DFT results

At the HSE level, the Zn vacancy neighboring a Ga-on-Zn antisite defect (VZn–GaZn) in InGaZnO₄ (IGZO) in P2/m (Ga and Zn ordered in rows, charge 0, spin 1/2, about Cs symmetry, nucleus: In with 6 O at 2.13 to 2.24 Å, 2.22 Å from the atom with the most spin, mean of 2 alike) (remark: this charge is never the stable one; the isotropic part lacks core polarization) shows a ¹¹⁵In isotropic hyperfine constant of -168 MHz and a ¹¹⁵In dipolar hyperfine coupling T (A∥ = A_iso + 2T) of 1.18 MHz.

According to HSE06 on r²SCAN geometries, a Zn atom (bonded to 4 O at 1.89 to 2.03 Å) (the higher in coupling of 2 such) in amorphous mixed oxide of indium, gallium and zinc in the atomic proportions 1:3:6 (quenched structure 3, no defects) (remark: such values missed their lab check; a learned potential made the glass) has a C_Q (e²qQ/h) of ⁶⁷Zn of -20.2 MHz.

According to LC-ωPBE-D3(BJ)/SMD//B3LYP-D4, the cleavage of the Hf–O bond of the hafnium silicate cluster model HfF₃-OSi(OH)₃ by OH⁻ in water (1 M etchant, +3 explicit H2O, hydrolytic cleavage) (remark: this method missed its lab check; rough, as its top isn't a saddle; the metal has fewer neighbors than in many solids, so may react far more easily than its film; the metal may hold too few waters; ωB97M-V's barriers on metals are below measured ones; forms with a further bridge, which can be much lower, were left out) has a Gibbs free energy of activation ΔG‡ at 25 °C for the greatest climb from the reactants or any previously reached minimum of 55.6 kJ mol⁻¹ and a lg(k/s⁻¹) per bond from Eyring theory at 25 °C and c(etchant) = 1 mol/L of 3.1.

At the HISS level, O vacancy with added F near the amorphous HfO₂/amorphous InGaZn₄O₇ interface (at a depth of 0.2 Å in amorphous HfO₂ from interface 1) (remark: one site in one model; includes a wider rearrangement of the stack; not checked against measurements) shows an E_bind of F (isolated-atom reference, positive = stable against loss of the atom), same charge +1 with and without the atom of 6.35 eV.

According to GGA-PBEsol, beryllium- and silicon-codoped wurtzite GaN, with 12.5% and 12.5% of cation sites occupied, respectively (zero stress, one Ga₃₆Be₆Si₆N₄₈ special quasirandom structure (SQS)) (remark: not checked against measurements) has a longitudinal wave velocity along the c axis at constant electric displacement of 8.31 km/s.

At the HSE06 ΔSCF on r²SCAN+rVV10 geometries level, a C atom (bonded to 3 H and C; one of 2 alike) of intact adsorbed acetylacetone (enol) on amorphous Al₂O₃ with 7.2 F atoms/nm² (θ = 0.90 nm⁻²) (remark: not checked against measurements; one small patch, and a learned potential made the glass; the surface is metastable, as it has a lower form) shows a C 1s BE shift from Hacac vapor (reference atom: C bonded to 3 H and C, heavy-neighbor distance 1.50 Å) of 0.72 eV.

At the LC-ωPBE-D3(BJ)/SMD//B3LYP-D4 with no outer waters level, the aqueous conversion of [Cu(CH3S)(H2O)4]⁺ (square pyramidal, doublet, ligand bound by 1 thiol S) to [Cu(CH3S)(H2O)3]⁺ (tetrahedral, doublet, ligand bound by 1 thiol S) (balanced by liquid water; ligand, in any protonation state: methanethiolate) (remark: not checked against measurements) shows a ΔG°(25 °C) of -6.5 kJ mol⁻¹.

At the r²SCAN+rVV10 level, In-substituted AlN in the rocksalt structure (In cation-site fraction 25%) (zero stress, one Al₃₆In₁₂N₄₈ special quasirandom structure (SQS)) (remark: not checked against measurements) shows a unit-cell parameter a of 4.221 Å.

According to r²SCAN molecular dynamics, the recoil ejection of Cl from the surface of α-cristobalite SiO2(101) with 4.9 single silanols per nm², then modified (added HCl: 0.6 per nm²) (individual trajectory of chlorine recoiling perpendicularly outward from 1.59 Å below the slab's highest atom, initial kinetic energy 6.793 eV, 1 Cl–Si bond to the surface, 0 K, 1.63 nm² cell) has a local magnetic moment in the atomic spheres of the Cl at 8.79 fs of 0.00 Bohr magnetons, a local magnetic moment in the atomic spheres of the Cl at 19.29 fs of 0.00 Bohr magnetons, a local magnetic moment in the atomic spheres of the Cl at 31.29 fs of 0.00 Bohr magnetons, a local magnetic moment in the atomic spheres of the Cl at 44.79 fs of 0.32 Bohr magnetons, a local magnetic moment in the atomic spheres of the Cl at 61.29 fs of 0.30 Bohr magnetons and a local magnetic moment in the atomic spheres of the Cl at 80.79 fs of 0.34 Bohr magnetons.

According to RPBE//rev-vdW-DF2, the reaction CH3CCH2* → CH3CCH* + H* on Al-terminated γ-TiAl(110) (remark: not checked against measurements) has a reaction energy with each species adsorbed separately of -0.68 eV.

According to r²SCAN-D4//ωB97X-D3(BJ), CHFBr⁺ formation from gas-phase CH₂FBr (e⁻ + CH₂FBr → CHFBr⁺ + H + 2e⁻) has a reaction threshold energy from thermochemistry at 0 K of 12.38 eV.

According to PBEsol on HSE06 geometries, a Si dangling bond (backed by three Si, a centre of the Pb family) (charge 0; spin moment 1 μB; 0.8 Å into the Si from the interface; nearest its centre are Si at 0.0 Å, Si at 2.3 Å and Si at 2.3 Å) in a stack of (111)Si/SiO₂ structure (remark: atoms' shifts narrowly missed their lab check; one small model of the interface) has a defect-induced initial-state Si 2p core-level shift for one atom 4.0 Å from the defect center of 0.01 eV, a defect-induced initial-state O 1s binding-energy shift averaged over 2 atoms 4.1 Å from the defect center of -0.01 eV and a defect-induced initial-state O 1s core-level shift for one atom 4.2 Å from the defect center of -0.01 eV.

According to transition-state theory on r²SCAN+rVV10, the reaction Hf(MeCp)2Me(OMe) → Hf(MeCp)2(OMe)* + Me* (Hf(MeCp)2Me(OMe) = methoxo(methyl)bis(methylcyclopentadienyl)hafnium) at a full inhibitor layer of butanethiol (bound by BuSH → C4H9S* + ½ H2; 5.7 per nm²), less one molecule per cell, on bare Ru(0001) (1.57 nm² cell, gas at 10 Pa) (remark: not checked against measurements; from a constrained structure, not a true saddle; with estimated vibrations) has a log10 of the frequency factor for reaction of the adsorbed molecule in s⁻¹ at 250 °C of 10.4 and a common logarithm of the forward reaction rate coefficient (per second, from the adsorbed state) at 250 °C of -11.9.

According to ωB97M-V/SMD//B3LYP-D4 with 12 explicit outer waters, the monocation [VO₂(H₃PO₄)(H₂O)₃]⁺ in water solution (octahedral, singlet, ligand bound by 1 phosphoryl O, protonated at phosphoryl O ×3; ligand, in any protonation state: phosphate) (remark: a species often fell apart among outer waters) has a total intrinsic atomic orbital (IAO) charge on the outer waters of 0.54 e.

At the TASK level, the hydrogen–oxygen-vacancy complex in the vicinity of the Si(001)–Al₂O₃ interface (0.2 Å into the amorphous Al2O3 from interface 1, the upper (001) face of Si against Al2O3) (remark: one site in one model; its depth differs with its charge; the same calculation in HSE06 missed its lab check) shows an ε(+1/-1) − E_VBM, Si of 0.66 eV.

According to r²SCAN+rVV10//rev-vdW-DF2, an adlayer of iPr-dad on Co(0001) (1.33 nm² cell, iPr-dad: 1,4-diisopropyl-1,4-diazabutadiene) (remark: not checked against measurements; its magnetic state may differ from rev-vdW-DF2's) has an average binding energy per adsorbate at 0.8 per nm², with negative meaning bound of -2.89 eV, an average binding energy per adsorbate at 1.5 per nm², with negative meaning bound of -2.83 eV and an average binding energy per adsorbate at 2.3 per nm², with negative meaning bound of -2.28 eV.

According to HSE06 ΔSCF on r²SCAN geometries, an oxygen divacancy (VO–VO) in cubic scandium oxide in Ia3̄ (charge 0, atom: O with 4 Sc at 2.10 to 2.15 Å, 2.7 Å from the defect) (remark: such values missed their lab check) has an O 1s core-level shift (CLS) referenced to the ideal bulk crystal of -0.05 eV.

At the harmonic transition-state theory on r²SCAN+rVV10//rev-vdW-DF2 level, the decomposition of SiBrI₂* into SiI₂* and Br* over Si/Ti-terminated TiSi₂(131) in the C54 phase (lattice constants ordered a < b < c) (remark: the same calculation in rev-vdW-DF2 missed its lab check on barriers) shows a decadic logarithm of the forward rate coefficient in s⁻¹ at 200 °C of 10.6, a decadic logarithm of the forward rate coefficient in s⁻¹ at 300 °C of 10.9, a decadic logarithm of the forward rate coefficient in s⁻¹ at 400 °C of 11.1 and a common logarithm of the rate constant of the back reaction in s⁻¹ per site, at 300 °C and unit coverages of 6.8.

At the transition-state theory on RPBE with r²SCAN+rVV10's prefactor level, a single Co adatom on Ag(111) (remark: the same calculation in r2SCAN+rVV10 missed its lab check on barriers; only a scale, as the barrier is under 3 kT) shows a hopping rate per path in the easiest direction at 25 °C of 3.3e+11 s⁻¹, a hopping rate per path in the easiest direction at 100 °C of 4.8e+11 s⁻¹, a hopping rate per path in the easiest direction at 250 °C of 7.3e+11 s⁻¹ and a hopping rate per path in the easiest direction at 400 °C of 9.2e+11 s⁻¹.

At the CCSD(T)//PBE0-D3(BJ) level, the gas-phase reaction SnH3(nPr) → SnH3 + nPr shows a DH_298 (bond dissociation enthalpy) of 275.6 kJ mol⁻¹.

At the HSE06 on r²SCAN geometries level, an O atom (bonded to 1 In and 2 Ga; 2.65 Å from the defect) at an O vacancy holding two H (charge +2; as one H on metal and a hydroxyl; the missing O was bonded to 3 Ga; nearest metals Ga at 1.8 Å, Ga at 2.4 Å, Ga at 2.8 Å, Ga at 2.9 Å and Ga at 3.1 Å) in amorphous mixed oxide of indium, gallium and zinc in the atomic proportions 1:4:1 (remark: such values missed their lab check; a learned potential made the glass) shows an oxygen-17 quadrupolar coupling C_Q of 5.55 MHz.

According to B2GP-PLYP-D3(BJ)//ωB97X-D3(BJ), gaseous Rh(PF3)3 (name: tris(trifluorophosphine)rhodium) (remark: not checked against measurements) has an IP_vert of 8.46 eV, an adiabatic ionization energy of 7.41 eV, an EA_vert of 2.62 eV, an AEA of 3.50 eV and a vertical detachment energy of the anion of 4.57 eV.

According to LAK on r²SCAN geometries, an O atom (neighbours Zn at 1.91 Å (which has 4 O), Zn at 1.91 Å (4 O), In at 2.07 Å (6 O); H at 2.29 Å; 2.29 Å from the defect) at interstitial H (charge 0; as H on metal; nearest metals Zn at 1.8 Å, In at 2.0 Å, Zn at 2.8 Å, Zn at 2.9 Å and Zn at 3.0 Å) in amorphous In-Zn oxide (In:Zn = 1:5) (remark: a learned potential made the glass; the structure isn't a minimum in HSE06; this form is never the stable one in HSE06) has a local s spin magnetization inside the PAW sphere of 0.005 electrons and a p-orbital spin population in the atom's PAW sphere of 0.127 electrons.

At the ωB97M-V/SMD//B3LYP-D4 level, the Si–Si bond-breaking reaction in H2O solution between the OH⁻ anion and an edge Si(OH)F-Si unit of the H-saturated Si10 cage representing a silicon (100) facet (associative pathway, 3 additional explicit waters, etchant concentration 1 mol/L) (remark: this method missed its lab check) shows a Gibbs energy change ΔG for forming the prereaction complex from the separated reactants at 25 °C of -31.1 kJ mol⁻¹, a G_rel of the Si–O bond-forming, H-transfer transition state TS1 (25 °C, zero at separated reactants) of 28.1 kJ mol⁻¹, a ΔG(INT1, adduct) at 25 °C relative to separated reactants of -36.0 kJ mol⁻¹, a free energy of the second transition state (Si–Si bond breaking) with respect to the isolated reactants at 25 °C of -28.6 kJ mol⁻¹, a Gibbs free energy of the second intermediate (bond cleaved, new group on the central atom) relative to the separated reactants at 25 °C of -46.0 kJ mol⁻¹ and a relative Gibbs energy of the third transition state (hydrogen transfer, 25 °C, separated reactants = 0) of -30.3 kJ mol⁻¹.

At the PBE0-D3(BJ) on r²SCAN+rVV10 geometries level, the reaction Hf-O + H2 → Hf-H + H-O of one molecule with one Hf-O bond in amorphous-phase HfSiO₄ (for one 2.1 Å Hf–O bond chosen for its low-energy transition state, attacked Hf coordinated by 5 O, leaving O by 3 Hf, Hf–O–Hf angles 97° and 108° to that bond) (remark: barely checked against measurements; a learned potential made the glass; probably about 0.2 eV too low, to judge by coupled cluster on molecules; the search is unsure in glasses with a metal; the attacked bond doesn't fully break) shows a TS energy (relative to the isolated molecule and bare glass) of 0.91 eV and an Ea (from the molecule's lowest state next to the bond) of 0.98 eV.

At the a collision-limit estimate on ωB97M(2)//PBE0-D3(BJ) level, the gas-phase reaction HfCl3(OAc) → HfCl3 + OAc (remark: not checked against measurements) shows an upper bound on log10(k∞/s⁻¹) at 200 °C of -41.4, an upper bound on log10(k∞/s⁻¹) at 300 °C of -30.8 and an upper bound on log10(k∞/s⁻¹) at 400 °C of -23.4.

According to scalar-relativistic PBE0, a pair of neutral Tc and Sn atoms in vacuum (state: lowest found, energy reference: free atoms) (remark: not checked against measurements) has a pair interaction energy at an interatomic distance of 0.8 Å of 598.3 eV, a pair interaction energy at an interatomic distance of 0.9 Å of 369.8 eV, a pair interaction energy at an interatomic distance of 1 Å of 238.2 eV, a pair interaction energy at an interatomic distance of 1.1 Å of 156.6 eV, a pair interaction energy at an interatomic distance of 1.2 Å of 103.5 eV and a pair interaction energy at an interatomic distance of 1.3 Å of 68.41 eV.

At the HISS level, an interstitial Ir atom (Irᵢ) in 4H-silicon carbide (net spin moment: 1 μB for charge +2, 0 μB for charge +1, metastable defect configuration for charge +1) (remark: one charge is never the lowest (negative U); this method missed its lab check) shows a double donor level (+/2+) above Ev of 1.95 eV and a double donor level (+/2+) below Ec of 1.73 eV.

According to r²SCAN, Ta substituting for Si (TaSi) in Ti₅Si₃ (pentatitanium trisilicide) in P6₃/mcm has a local magnetic moment on Ta of 0.0 Bohr magnetons, a relaxation volume of 8.0 Å³, a d_min(Ta-Ti) of 2.63 Å and a d_min(Ta-Si) of 2.81 Å.

At the RPBE on r²SCAN geometries level, Ru diffusing by the vacancy mechanism in Rh (rhodium) in Fm3̄m (replacing rhodium, with a rhodium-site vacancy as its partner) (remark: the same calculation in r2SCAN missed its lab check on differences between solutes) shows an activation energy for diffusion including vacancy formation, thermal equilibrium vacancies of 3.76 eV and an extrinsic diffusion activation energy (fixed vacancy concentration) of 2.00 eV.

According to ωB97M-V//r²SCAN+rVV10, atomic N adsorbed on hydroxylated monoclinic HfO2(-111), with 2.3 terminal OH, 2.3 bridging OH and 2.3 H2O per nm² (θ = 0.76 nm⁻²) (remark: not checked against measurements; at best metastable, as a reacted form is lower in r2SCAN+rVV10; a bond of the surface opens) has an E_ads (negative for stable adsorption) of -1.37 eV and a ΔE_ads relative to ½ N₂(g) of 3.63 eV.

According to optB88-vdW//rev-vdW-DF2, the reaction SiClI3* → SiClI2* + I* on Si-terminated tetragonal MoSi2(112) (remark: not checked against measurements; an adsorbate has partly split) has a reaction energy with each species adsorbed separately of -0.34 eV.